Computed values

With r2SCAN with spin–orbit coupling, we obtain for CoSn-type RhPb (after r2SCAN structural relaxation) a ballistic conductance per area (across the (0001) plane) of 0.837 ×10¹⁵ S/m², a ballistic conductance per area (across the (10-10) plane) of 0.216 ×10¹⁵ S/m², a ballistic conductance per area (across the (11-20) plane) of 0.220 ×10¹⁵ S/m² and a ballistic conductance per area (across the (10-11) plane) of 0.635 ×10¹⁵ S/m².
Calculations on orthorhombic RhAs (No. 62) (geometry optimized at the r²SCAN level, axis convention b < a < c) with r2SCAN yield a ballistic conductance per area (across the (111) plane) of 0.367 ×10¹⁵ S/m².
Calculations on tetragonal LaRuSi3 (No. 107) (after r2SCAN structural relaxation) with r2SCAN yield a ballistic conductance per area (across the (001) plane) of 0.529 ×10¹⁵ S/m², a ballistic conductance per area (across the (100) plane) of 0.393 ×10¹⁵ S/m², a ballistic conductance per area (across the (110) plane) of 0.377 ×10¹⁵ S/m², a ballistic conductance per area (across the (101) plane) of 0.420 ×10¹⁵ S/m² and a ballistic conductance per area (across the (111) plane) of 0.395 ×10¹⁵ S/m².
With r2SCAN, we obtain for orthorhombic Mg2Pb (No. 62) (geometry optimized at the r²SCAN level, axis convention b < a < c) a ballistic conductance per area (across the (001) plane) of 0.215 ×10¹⁵ S/m², a ballistic conductance per area (across the (100) plane) of 0.252 ×10¹⁵ S/m², a ballistic conductance per area (across the (010) plane) of 0.269 ×10¹⁵ S/m², a ballistic conductance per area (across the (110) plane) of 0.278 ×10¹⁵ S/m², a ballistic conductance per area (across the (101) plane) of 0.244 ×10¹⁵ S/m² and a ballistic conductance per area (across the (011) plane) of 0.269 ×10¹⁵ S/m².
Calculations on orthorhombic NbPd2 (No. 71) with HSE06 (remark: not checked against measurements) yield a ballistic conductance per area (across the (111) plane) of 0.972 ×10¹⁵ S/m² and a ballistic conductance per area (mean over all planes) of 0.855 ×10¹⁵ S/m².
With HSE06, we obtain for Pd3Pb2As (Cmc21) (r2SCAN structure, axes c < b < a) a ballistic conductance per area (across the (001) plane) of 0.312 ×10¹⁵ S/m², a ballistic conductance per area (across the (100) plane) of 0.264 ×10¹⁵ S/m², a ballistic conductance per area (across the (010) plane) of 0.308 ×10¹⁵ S/m², a ballistic conductance per area (across the (110) plane) of 0.314 ×10¹⁵ S/m², a ballistic conductance per area (across the (101) plane) of 0.302 ×10¹⁵ S/m² and a ballistic conductance per area (across the (011) plane) of 0.318 ×10¹⁵ S/m².
Calculations on tetragonal CaCu2Si2 (No. 139) (after r2SCAN structural relaxation) with PBEsol yield a ballistic conductance per area (across the (001) plane) of 0.692 ×10¹⁵ S/m², a ballistic conductance per area (across the (100) plane) of 0.563 ×10¹⁵ S/m², a ballistic conductance per area (across the (110) plane) of 0.559 ×10¹⁵ S/m², a ballistic conductance per area (across the (101) plane) of 0.595 ×10¹⁵ S/m² and a ballistic conductance per area (across the (111) plane) of 0.574 ×10¹⁵ S/m².
With r2SCAN with spin–orbit coupling, we obtain for cubic Li2PdGa (No. 216) (after r2SCAN structural relaxation) a ballistic conductance per area (across the (001) plane) of 0.931 ×10¹⁵ S/m², a ballistic conductance per area (across the (110) plane) of 0.884 ×10¹⁵ S/m² and a ballistic conductance per area (across the (111) plane) of 0.902 ×10¹⁵ S/m².
With r2SCAN, we obtain for cubic Li2AuTl (No. 216) (after r2SCAN structural relaxation) (remark: the lattice has imaginary phonons at 295 K in one or more functionals) a ballistic conductance per area (across the (001) plane) of 0.708 ×10¹⁵ S/m², a ballistic conductance per area (across the (110) plane) of 0.696 ×10¹⁵ S/m² and a ballistic conductance per area (across the (111) plane) of 0.711 ×10¹⁵ S/m².
Calculations on ScPd (Pm-3m) (r2SCAN structure) with HSE06 yield a ballistic conductance per area (across the (001) plane) of 0.844 ×10¹⁵ S/m², a ballistic conductance per area (across the (110) plane) of 0.965 ×10¹⁵ S/m² and a ballistic conductance per area (across the (111) plane) of 1.02 ×10¹⁵ S/m².
Calculations on damiaoite (PtIn2) (after r2SCAN structural relaxation) with PBEsol yield a ballistic conductance per area (across the (001) plane) of 0.799 ×10¹⁵ S/m², a ballistic conductance per area (across the (110) plane) of 0.766 ×10¹⁵ S/m² and a ballistic conductance per area (across the (111) plane) of 0.805 ×10¹⁵ S/m².
With HSE06, we obtain for hexagonal YCuIn (No. 189) (after r2SCAN structural relaxation) a ballistic conductance per area (across the (0001) plane) of 0.578 ×10¹⁵ S/m², a ballistic conductance per area (across the (10-10) plane) of 0.239 ×10¹⁵ S/m², a ballistic conductance per area (across the (11-20) plane) of 0.239 ×10¹⁵ S/m² and a ballistic conductance per area (across the (10-11) plane) of 0.529 ×10¹⁵ S/m².
With LAK, we obtain for orthorhombic Pd3S (No. 63) (structure optimized with r2SCAN, axes chosen so that a > c > b) a ballistic conductance per area (across the (111) plane) of 0.238 ×10¹⁵ S/m².
With r2SCAN, we obtain for orthorhombic LaIrIn2 (No. 63) (after r2SCAN structural relaxation, unit cell with a < c < b) a ballistic conductance per area (across the (001) plane) of 0.425 ×10¹⁵ S/m², a ballistic conductance per area (across the (100) plane) of 0.382 ×10¹⁵ S/m², a ballistic conductance per area (across the (010) plane) of 0.362 ×10¹⁵ S/m², a ballistic conductance per area (across the (110) plane) of 0.388 ×10¹⁵ S/m², a ballistic conductance per area (across the (101) plane) of 0.401 ×10¹⁵ S/m² and a ballistic conductance per area (across the (011) plane) of 0.425 ×10¹⁵ S/m².
With r2SCAN with spin–orbit coupling, we obtain for cubic Li2PtGa (No. 216) (after r2SCAN structural relaxation) a ballistic conductance per area (across the (001) plane) of 0.862 ×10¹⁵ S/m², a ballistic conductance per area (across the (110) plane) of 0.825 ×10¹⁵ S/m² and a ballistic conductance per area (across the (111) plane) of 0.824 ×10¹⁵ S/m².
With LAK, we obtain for cubic LuCu5 (after r2SCAN structural relaxation) a ballistic conductance per area (across the (001) plane) of 0.542 ×10¹⁵ S/m², a ballistic conductance per area (across the (110) plane) of 0.574 ×10¹⁵ S/m² and a ballistic conductance per area (across the (111) plane) of 0.563 ×10¹⁵ S/m².
With r2SCAN with spin–orbit coupling, we obtain for cubic LuRu (No. 221) (after r2SCAN structural relaxation) a ballistic conductance per area (across the (001) plane) of 0.985 ×10¹⁵ S/m², a ballistic conductance per area (across the (110) plane) of 1.09 ×10¹⁵ S/m² and a ballistic conductance per area (across the (111) plane) of 1.11 ×10¹⁵ S/m².
Calculations on orthorhombic BaNi2Si2 (No. 63) (geometry optimized at the r²SCAN level, axis convention b < a < c) with LAK yield a ballistic conductance per area (across the (001) plane) of 0.276 ×10¹⁵ S/m², a ballistic conductance per area (across the (100) plane) of 0.263 ×10¹⁵ S/m², a ballistic conductance per area (across the (010) plane) of 0.284 ×10¹⁵ S/m², a ballistic conductance per area (across the (110) plane) of 0.276 ×10¹⁵ S/m², a ballistic conductance per area (across the (101) plane) of 0.286 ×10¹⁵ S/m² and a ballistic conductance per area (across the (011) plane) of 0.311 ×10¹⁵ S/m².
Calculations on FeB-type TiSi (No. 62) with TASK (remark: not checked against measurements) yield a ballistic conductance per area (across the (001) plane) of 0.225 ×10¹⁵ S/m², a ballistic conductance per area (across the (100) plane) of 0.232 ×10¹⁵ S/m², a ballistic conductance per area (across the (010) plane) of 0.245 ×10¹⁵ S/m², a ballistic conductance per area (across the (110) plane) of 0.239 ×10¹⁵ S/m², a ballistic conductance per area (across the (101) plane) of 0.232 ×10¹⁵ S/m² and a ballistic conductance per area (across the (011) plane) of 0.242 ×10¹⁵ S/m².
With r2SCAN with spin–orbit coupling, we obtain for YCu2Si2 (I4/mmm) (r2SCAN structure) a ballistic conductance per area (across the (001) plane) of 0.482 ×10¹⁵ S/m², a ballistic conductance per area (across the (100) plane) of 0.459 ×10¹⁵ S/m², a ballistic conductance per area (across the (110) plane) of 0.433 ×10¹⁵ S/m², a ballistic conductance per area (across the (101) plane) of 0.466 ×10¹⁵ S/m² and a ballistic conductance per area (across the (111) plane) of 0.440 ×10¹⁵ S/m².
Calculations on hexagonal YRhIn (No. 189) (after r2SCAN structural relaxation) with LAK yield a ballistic conductance per area (across the (0001) plane) of 0.481 ×10¹⁵ S/m², a ballistic conductance per area (across the (10-10) plane) of 0.307 ×10¹⁵ S/m², a ballistic conductance per area (across the (11-20) plane) of 0.311 ×10¹⁵ S/m² and a ballistic conductance per area (across the (10-11) plane) of 0.478 ×10¹⁵ S/m².
Calculations on orthorhombic Rh2Sb (No. 62) (geometry optimized at the r²SCAN level, axis convention b < a < c) with PBEsol yield a ballistic conductance per area (across the (111) plane) of 0.343 ×10¹⁵ S/m².
Calculations on tetragonal HfSb2 (No. 129) (after r2SCAN structural relaxation) with r2SCAN yield a ballistic conductance per area (across the (001) plane) of 0.203 ×10¹⁵ S/m², a ballistic conductance per area (across the (100) plane) of 0.486 ×10¹⁵ S/m², a ballistic conductance per area (across the (110) plane) of 0.439 ×10¹⁵ S/m², a ballistic conductance per area (across the (101) plane) of 0.449 ×10¹⁵ S/m² and a ballistic conductance per area (across the (111) plane) of 0.426 ×10¹⁵ S/m².
With LAK, we obtain for RuB2 (Pmmn) (r2SCAN structure, axes a < c < b) a ballistic conductance per area (across the (111) plane) of 0.360 ×10¹⁵ S/m².